DFT results

With r2SCAN meta-GGA, we obtain for the (11-20) surface of BePo (space group P63mc) an ionisation energy of 4.96 eV.
With r2SCAN meta-GGA, we obtain for a (0001)-oriented surface of WIr₆ (space group P6₃/m, #176) a surface energy per unit area of 2.60 J m-2.